{"formula": "zircon-type hafnium silicate", "case": "Al_Si-Si_Hf associate, charge 0, spin 1/2, about C1 symmetry, nucleus: Si with 6 O at 1.78 to 1.93 Å and 1 Si at 2.62 Å, part of the defect, 1.78 Å from the atom with the most spin", "xc": "r2SCAN on HSE06 geometries", "remark": "a lower, rearranged state exists; the isotropic part lacks core polarization", "isotropic ²⁹Si hyperfine coupling a [MHz]": 20.9, "axial ²⁹Si hyperfine coupling b (A∥ = a + 2b) [MHz]": -0.32}
{"formula": "4H-SiC", "sg": "P63mc", "case": "C on Si's site next to interstitial C, 4H polytype, charge -1, spin 1/2, on the quasi-cubic site of Si, about Cs symmetry, nucleus: Si with 4 C at 1.83 to 1.89 Å, 2.67 Å from the atom with the most spin, mean of 2 alike", "xc": "HSE06 hybrid DFT", "remark": "the isotropic part lacks core polarization", "isotropic ²⁹Si hyperfine coupling a [MHz]": -59.3, "axial ²⁹Si hyperfine coupling b (A∥ = a + 2b) [MHz]": -4.07}